Calculated properties

DFT-r2SCAN gives Y6AlTe2 in P-62m, no. 189 a near-Fermi-level density of states (DOS, window half-width ≈ 0.4 eV) of 1.201 states/eV per atom.

DFT-PBEsol predicts that W substituting for Ta in TaNbCAs in P63mc (1 in 8) has a near-Fermi-level density of states (DOS, window half-width ≈ 0.4 eV) of 0.357 states/eV per atom.

MS0 predicts that a neutral Pt vacancy in MgWPt2 in P4/mmm (32-atom cell) has a near-Fermi-level density of states (DOS, window half-width ≈ 0.4 eV) of 0.471 states/eV per atom.

HSEsol predicts that Al substituting for Mg in Mg2VO4 in Fd-3m (1 in 8) (remark: doubtful: the average over energy may be far from the value at the Fermi level itself, and can even change the other way) has a near-Fermi-level density of states (DOS, window half-width ≈ 0.4 eV) of 0.075 states/eV per atom and a spin polarization near the Fermi level of 100 %.

WC gives TaRuPd2 in P4/mmm, no. 123 a near-Fermi-level density of states (DOS, window half-width ≈ 0.4 eV) of 0.672 states/eV per atom.

DFT-r2SCAN gives the neutral Si_Mn defect (next to 8 Mn and 4 Si) in ordered Mn3Ge0.5Si0.5 in P4/mmm, no. 123 (simulation box of 32 atoms) (remark: doubtful: the cells may be in different spin or electronic states, so their differences needn't come from the stated change) a near-Fermi-level density of states (DOS, window half-width ≈ 0.4 eV) of 0.622 states/eV per atom, a spin polarization near the Fermi level of -35.52 %, a total magnetization of the cell of 60.3 μ_B and a largest single-site spin moment (m_max) of 3.509 μ_B.

HSE12s gives CdPd8Te6 in P1, no. 1 (distant dopant pair) a near-Fermi-level density of states (DOS, window half-width ≈ 0.4 eV) of 0.371 states/eV per atom.

r2SCAN+rVV10 predicts that LaCoGa6 in P4/mmm, no. 123 has a near-Fermi-level density of states (DOS, window half-width ≈ 0.4 eV) of 0.390 states/eV per atom.

vdW-DF-cx predicts that the neutral Co_Pd defect in Ti4Co3Pd in R-3m, no. 166 (simulation box of 32 atoms) has a near-Fermi-level density of states (DOS, window half-width ≈ 0.4 eV) of 1.293 states/eV per atom, a spin polarization near the Fermi level of 3.24 %, a total magnetization of the cell of 7.122 μ_B and a largest single-site spin moment (m_max) of 0.818 μ_B.

DFT (LDA) predicts that the neutral In_Mg defect (site 3 of 5) in Mg14InBi in P4/mmm, no. 123 (simulation box of 32 atoms) has a near-Fermi-level density of states (DOS, window half-width ≈ 0.4 eV) of 0.388 states/eV per atom.

DFT-r2SCAN gives Sc6Zr3S2O in C2/m, no. 12 a near-Fermi-level density of states (DOS, window half-width ≈ 0.4 eV) of 0.883 states/eV per atom and an enthalpy of mixing ΔH_mix from the Cmmm end members Sc2ZrO and Sc2ZrS of 21.72 meV per atom.

GAM predicts that Cd substituting for Pd in LaPd2Ge in Pnma (1 in 16) has a near-Fermi-level density of states (DOS, window half-width ≈ 0.4 eV) of 0.534 states/eV per atom.

DFT-PBEsol predicts that Cu3AsS4 in P-43m, no. 215 has a near-Fermi-level density of states (DOS, window half-width ≈ 0.4 eV) of 0.384 states/eV per atom.

rVV10 gives PtNb2S4Se2 in C2/m, no. 12 a near-Fermi-level density of states (DOS, window half-width ≈ 0.4 eV) of 0.184 states/eV per atom, a Voigt–Reuss–Hill shear modulus of 22.06 GPa, an E_Hill of 56.77 GPa and a νH of 0.287.

TASK gives V3B2 in P4/mbm a near-Fermi-level density of states (DOS, window half-width ≈ 0.4 eV) of 0.341 states/eV per atom.

SOGGA11 predicts that a neutral Mg-on-La antisite in Mg6LaCu2 in P4/mmm (72-atom cell) has a near-Fermi-level density of states (DOS, window half-width ≈ 0.4 eV) of 0.541 states/eV per atom.

MS-B86bl predicts that the Cl_Se defect in Zr2Se in P6_3/mmc, no. 194 (on 1 of 8 sublattice sites) has a near-Fermi-level density of states (DOS, window half-width ≈ 0.4 eV) of 0.658 states/eV per atom.

HISS gives the Cu_Au defect (site 2 of 3) in Au6Si in P4/mmm, no. 123 (on 1 of 24 sublattice sites) a near-Fermi-level density of states (DOS, window half-width ≈ 0.4 eV) of 0.254 states/eV per atom.

WC gives the neutral Sn_i defect in LaSnBi2 in P4/mmm, no. 123 (simulation box of 32 atoms) a near-Fermi-level density of states (DOS, window half-width ≈ 0.4 eV) of 0.522 states/eV per atom.

DFT-HSE06 gives Hf5TiC3N3 in P3m1, no. 156 a near-Fermi-level density of states (DOS, window half-width ≈ 0.4 eV) of 0.207 states/eV per atom.

M06-SX predicts that the Zr_Hf defect in Hf2WCr3 in R-3m, no. 166 (with 25% zirconium) has a near-Fermi-level density of states (DOS, window half-width ≈ 0.4 eV) of 0.365 states/eV per atom.

DFT-HSE06 gives Zr8Ga2BC in P422, no. 89 a near-Fermi-level density of states (DOS, window half-width ≈ 0.4 eV) of 0.759 states/eV per atom.

DFT-r2SCAN predicts that Mn2PtNi9 in Cmmm, no. 65 has a near-Fermi-level density of states (DOS, window half-width ≈ 0.4 eV) of 0.821 states/eV per atom, a spin polarization near the Fermi level of -56.70 % and a largest single-site spin moment (m_max) of 3.701 μ_B.

DFT-r2SCAN gives the neutral V_Sc defect in Y3Sc3IrTe2 in P31m, no. 157 (simulation box of 27 atoms) a near-Fermi-level density of states (DOS, window half-width ≈ 0.4 eV) of 0.787 states/eV per atom.

AM05 predicts that MgAg14Al in Amm2, no. 38 (remark: doubtful) has a near-Fermi-level density of states (DOS, window half-width ≈ 0.4 eV) of 0.303 states/eV per atom.

DFT-HSE06 gives the Fe_Cu defect in auricupride (AuCu3) (on 1 of 24 sublattice sites) a near-Fermi-level density of states (DOS, window half-width ≈ 0.4 eV) of 0.248 states/eV per atom, a spin polarization near the Fermi level of -5.98 %, a total magnetization of the cell of 3.424 μ_B and a largest single-site spin moment (m_max) of 3.498 μ_B.

r2SCAN+SOC predicts that ordered Ta0.75Nb1.25N3 in Pm, no. 6 (remark: doubtful: the cells may differ in a second way, such as a distortion that only some of them made, so their differences needn't come from the stated change) has a near-Fermi-level density of states (DOS, window half-width ≈ 0.4 eV) of 0.218 states/eV per atom.

DFT (LDA) predicts that the neutral Ga_Sn defect in Ga5AlSn in P4/mmm, no. 123 (simulation box of 28 atoms) has a near-Fermi-level density of states (DOS, window half-width ≈ 0.4 eV) of 0.407 states/eV per atom.

DFT-HSE06 predicts that Ti2TaW2N5 in P3m1, no. 156 has a near-Fermi-level density of states (DOS, window half-width ≈ 0.4 eV) of 0.319 states/eV per atom.

DFT-r2SCAN predicts that Cl substituting for S (site 1 of 2) in Sc4SeS3 in Cmmm (1 in 12) has a near-Fermi-level density of states (DOS, window half-width ≈ 0.4 eV) of 0.505 states/eV per atom.

DFT (LDA) gives the Cd_Si defect in Hf2Si (dihafnium silicide) in I4/mcm, no. 140 (with 25% cadmium) a near-Fermi-level density of states (DOS, window half-width ≈ 0.4 eV) of 0.685 states/eV per atom.

DFT-r2SCAN gives SrLa2CuAg5 in Amm2, no. 38 a near-Fermi-level density of states (DOS, window half-width ≈ 0.4 eV) of 0.622 states/eV per atom and an enthalpy of mixing ΔH_mix from the P6/mmm end members SrLa2Cu6 and SrLa2Ag6 of 9.191 meV per atom.